Calculated properties

Formula  Space group  Method  E<sub>f</sub> [eV per atom]
MgNbB<sub>4</sub>  Pmmm  r²SCAN  -0.53